Computed values

BiAlSb2S6 (R3m) by HSE06+D3(BJ) => energy of formation -0.55 eV per atom
monoclinic Sr3Al2As4 (C2/c) by r2SCAN => volume 27.0 Å³ per atom
SrSn3O4 (P-62c), on the lattice of BaSn3O4 by HSE06 => calculated band gap 2.65 eV
rhombohedral CdGa4Sb4Te (R3m) by PBEsol (remark: without LO-TO splitting) => top optical phonon 216 cm⁻¹
tetragonal TiCu2Pt (P4mm) by MS2 (remark: doubtful: it includes the strain energy of another functional's geometry) => energy of formation -0.31 eV per atom
orthorhombic InGa2P2Sb (Imm2), under uniaxial strain of -2.25% in the [010] direction, other dimensions fixed by PET-OMAD-S (machine-learned potential) (remark: without LO-TO splitting) => top optical phonon 337 cm⁻¹
rhombohedral ZnSb2S (R3m) by rVV10 (remark: doubtful: it relaxed to a cell whose proportions differ from the given one's by over 8%) => highest zone-centre vibration of the computed cell 302.9 cm⁻¹
monoclinic Cu2Ga2SeTe3 (C2) by r2SCAN (remark: without LO-TO splitting) => top optical phonon 222 cm⁻¹
MgCuZnCdSe4 (I-4) by PBEsol => energy of formation -0.57 eV per atom
Rb4HClBr2 (P2/m), -2% uniaxial strain along [001] by CHGNet 0.3.0+D3(BJ) (machine-learned potential) (remark: without LO-TO splitting) => top optical phonon 519 cm⁻¹
In3GaAl3P7 (R3m) by PET-MAD-S 1.6 (machine-learned potential) => volume 22.6 Å³ per atom
Al2NP (P3m1), at 1.5 GPa by r2SCAN => lattice constant a 3.458 Å, lattice constant c 17.12 Å, density 2.780 g/cm³, mean distance to the nearest neighbour 2.027 Å, shortest distance from P to its first shell of neighbours 2.233 Å, longest distance from P to its first shell of neighbours 2.356 Å
orthorhombic CsLi2As (Pmmn) by PBEsol => energy of formation -0.59 eV per atom
CaSc2HfO6 (R-3) by HSE06 => calculated smallest direct gap 6.312 eV
TiSnO4 (I-4m2) by mBEEF => volume 12.7 Å³ per atom
gray tin (tin), shear strain of +6.75% between the [110] and [001] directions by PET-OMAD-S (machine-learned potential) => energy relative to the unstrained cell 11.10 meV/atom, shear stress 1.455 GPa
orthorhombic Ga3AlPAs3 (Amm2), (001) biaxial strain, ε∥ = +1.5%, ε⊥ = 0 by PBEsol+D3(BJ) => lowest optical phonon at the zone centre (negative if imaginary) 58.91 cm⁻¹
triclinic SrCu2SiS3Se (P1) by LDA => mean electron mass 0.43 electron masses
CrB-type scandium monosilicide, under an applied pressure of 5 GPa by r2SCAN => volume 17.3 Å³ per atom
TaWN (P31m) by MACE-MPA-0 (machine-learned potential) => energy of formation -0.53 eV per atom
orthorhombic Cu2HgSiSe2Te2 (Fmm2) by r2SCAN (remark: without LO-TO splitting) => top optical phonon 377 cm⁻¹
orthorhombic PtPdAgGa (Cmm2) by PBEsol => volume 15.0 Å³ per atom
hexagonal HfPt2Ga (P6_3/mmc), constrained to the TiPt2Ga lattice by mBEEF => density of states within about 0.2 eV of the Fermi level 0.388 states/eV per atom
tetragonal Sc2Ge (P4/nmm) by PET-MAD-S 1.6 (machine-learned potential) (remark: without LO-TO splitting) => top optical phonon 281 cm⁻¹
trigonal VBr2 (vanadium(II) bromide) (P-3m1) by rVV10 => volume 25.8 Å³ per atom
trigonal W3NbC2Si2 (P3m1) by PBEsol => density 11.64 g/cm³, mean distance to the nearest neighbour 2.253 Å, lattice constant a 3.142 Å, lattice constant c 12.09 Å, mean distance from the Nb site to its 3 nearest neighbours 2.183 Å
CsAgSnCl6 (P312) by SOGGA11 => calculated smallest direct gap 1.958 eV
rhombohedral Li2MgHgF6 (R3) by SCAN+rVV10 (remark: doubtful) => hole mass (harmonic mean over directions) 3.611 m_e
Sn2GePb5 (P3m1) by PBEsol => calculated band gap 0.00 eV
trigonal Ta4NbVC3 (P3m1) by MACE-MPA-0 (machine-learned potential) => bulk modulus 261 GPa
orthorhombic AgTaSe3 (Cmcm) by PBEsol => energy of formation -0.54 eV per atom
tetragonal MgCdSSe (P4/mmm) by HSE06 => elastic constant C33 129.2 GPa, elastic constant C44 39.85 GPa, Poisson's ratio (Hill average) 0.267, longitudinal speed of sound in a polycrystal 5.067 km/s, transverse speed of sound in a polycrystal 2.856 km/s, elastic Debye temperature 345.3 K